r2SCAN-D4//ωB97X-D3(BJ) run on gas-phase dissociative ionization e⁻ + AsH2(OMe) → AsH2 + OCH3⁺ (rearranged) + 2 e⁻ (remark: not checked against measurements) finished: thermochemical threshold at 0 K = 10.03 eV
B2GP-PLYP-D3(BJ)//ωB97X-D3(BJ) run on electron-induced heterolytic cleavage CH3F → CH2F⁺ + H⁻ in the gas phase (remark: not checked against measurements) finished: thermochemical threshold at 0 K = 12.71 eV